chlorinated monoclinic HfO2(-111) holding 2.3 terminal Cl atoms and 6.9 bridging Cl atoms per nm², etch step *HfCl2 + HCl(g) → *HfCl2-Cl + H (on 1 O) (HCl splitting its H-Cl bond), at a site where one Hf atom starts bonded to O at 1.98, O at 2.03, O at 2.06, O at 2.17, O at 2.31, Cl at 2.42, Cl at 2.73 Å, 1.31 nm² cell / r2SCAN+rVV10 (remark: includes the strain of a crowded layer) / Hf-Cl separation at the saddle point (bond formed in the reaction) 2.70 angstrom / chlorine-hydrogen distance in the transition-state geometry, for the bond that breaks 1.55 angstrom / lower bound on the imaginary frequency of the transition state 842 cm^-1